Computed values

PET-MAD, by classical dynamics run on cubic GeTe [Fm-3m], temperature: 400 finished: mean linear thermal expansion coefficient from 300 to 400 K by molecular dynamics with a universal interatomic potential = 8.4 10⁻⁶/K